Simulation summary

Crystal & System & Method & Remark & Result \\
\hline
isolated slab with 12 metal-atom layers built from bulk ferroelectric Pca21 Hf0.5Zr0.5O2 in the (101) orientation & polar c axis, layer-by-layer Hf/Zr ordering, OH⁻ and H⁺ adsorbed on the positive and negative faces respectively, each at 1 per 37 Å² & r2SCAN+rVV10 & not checked against measurements; sensitive to the arrangement of H; the k-mesh can miss a band edge & electron affinity (from the bulk band edge, polarization's positive face) 1.84 eV; electron affinity (from the bulk band edge, polarization's negative face) 1.41 eV \\
a free-standing (010) film of 6 cation layers cut from monoclinic (P21/c) ZrO2 & with 1 × (O added as a peroxide) on each face per 27 Å² cell & one-shot HSE06 on r2SCAN+rVV10 orbitals and geometries & not checked against measurements; the k-mesh can miss a band edge & electron affinity (from the bulk band edge, mean of both faces) 3.51 eV \\
isolated slab with 12 metal-atom layers built from bulk ferroelectric Pca21 HfO2 in the (101) orientation & c-axis polarization, 1×2 surface periodicity, positive face gaining and negative face losing 1 O²⁻ per 73 Å² & r2SCAN+rVV10 & not checked against measurements; the k-mesh can miss a band edge & electron affinity (from the bulk band edge, polarization's positive face) 2.34 eV; electron affinity (from the bulk band edge, polarization's negative face) 1.51 eV \\